formula; symmetry; method; interband ε2 at 3 eV; interband ε2 at 5 eV
Y8BTe3Se3; R-3m, #166; r2SCAN+rVV10; 4.8; 6.9